Computed values

Formula  Symmetry  System  Theory  Remark  Result  experiment
cubic Rb$_{3}$Sb  -  -  GW (G0W0@LDA)  -  calculated min. direct gap 1.239 eV  band gap 1.0 eV (β)
ScInN2  P3m1  -  GGA-PBEsol  -  cell volume per atom 14.8 A^3/atom  -
Y2ScAlN4  R-3m  -  GGA-PBEsol  -  second-order elastic constant C$_{33}$ 396.7 GPa; second-order elastic constant C$_{44}$ 120.2 GPa; Poisson's ratio ν$_{H}$ in the Hill approximation 0.250; longitudinal sound velocity v$_{l}$ (polycrystalline) 8.094 km/s; polycrystalline transverse sound velocity 4.674 km/s; Debye temperature from elastic constants 674.6 K  -
TiTaNbAl$_{5}$  P4/mmm, No. 123  -  r²SCAN  -  mean density of states in a window of roughly ±0.2 eV centred on E$_{F}$ 0.320 states/eV per atom  -
rocksalt BaS  -  -2.4% (110) biaxial strain  HSE  -  calculated min. direct gap 3.108 eV  unstrained BaS (NaCl type, Fm-3m): smallest direct gap 3.94 eV (single crystal, 2 K, direct gap at X point)
Ag$_{2}$InGa  P4/mmm, No. 123  -  r²SCAN+rVV10+SOC  -  mean density of states in a window of roughly ±0.2 eV centred on E$_{F}$ 0.312 states/eV per atom  -
AlGaF6  R-3  -  GGA-PBEsol  doubtful  Poisson's ratio ν$_{H}$ in the Hill approximation 0.035  -
Li$_{2}$RhGa  F$\bar{4}$3m, No. 216  -  GGA-PBEsol  -  calculated bandgap energy 0.00 eV  -